Computed values

According to HSE12s, a W-for-Nb substitution (next to 2 Au and 12 Nb) in Nb3Au2 (No. 139) (with 16.7% tungsten) has an electronic DOS in a window of about ±0.4 eV centered on the Fermi energy of 0.478 states/eV per atom.